Computed values

InGaSSe, sheet, -0.5% biaxial strain in its plane by r2SCAN meta-GGA (remark: doubtful) => conduction band minimum below the vacuum level 4.25 eV
MoTe2, two-dimensional crystal, -1% biaxial strain in its plane by MS2 => conduction band minimum below the vacuum level 3.71 eV
PbSnO2, two-dimensional crystal, +3.2% biaxial strain in its plane by WC => conduction band minimum below the vacuum level 2.05 eV
SnS2, two-dimensional crystal by SCAN => conduction band minimum below the vacuum level 5.18 eV
MoS2, two-dimensional crystal, -1.6% biaxial strain in its plane by DFT (PBE) => conduction band minimum below the vacuum level 3.93 eV
GeBi2Te4, two-dimensional crystal by DFT (PBEsol) (remark: doubtful) => conduction band minimum below the vacuum level 4.36 eV
CaI2, sheet by r2SCAN+D3(BJ) => conduction band minimum below the vacuum level 2.68 eV
Sb2S3, two-dimensional crystal, +1.2% uniaxial strain along a shortest lattice vector by DFT (PBEsol) => conduction band minimum below the vacuum level 5.25 eV
W2MoS6, two-dimensional crystal, +1% biaxial strain in its plane by rVV10 => conduction band minimum below the vacuum level 4.20 eV
WSSe, sheet, +3% uniaxial strain in its plane, at right angles to a shortest lattice vector, other dimensions held by RPBE => conduction band minimum below the vacuum level 3.71 eV
ordered WSe1.5Te0.5, two-dimensional crystal, +1.5% uniaxial strain in its plane, at right angles to a shortest lattice vector by DFT (PBE) (remark: doubtful) => conduction band minimum below the vacuum level 3.86 eV
ordered Sn0.5Ge0.5Se, two-dimensional crystal by HSE06 hybrid DFT (remark: doubtful) => conduction band minimum below the vacuum level 3.50 eV
SnSb2Te4, sheet by r2SCAN meta-GGA => conduction band minimum below the vacuum level 4.20 eV
HfZrSeS3O2, sheet, +2% biaxial strain in its plane by DFT (PBE) (remark: doubtful) => conduction band minimum below the vacuum level 3.96 eV
CdO, two-dimensional crystal by HSE03 => conduction band minimum below the vacuum level 3.87 eV
Mo3S4Se2, two-dimensional crystal by DFT (PBEsol) (remark: doubtful) => conduction band minimum below the vacuum level 3.74 eV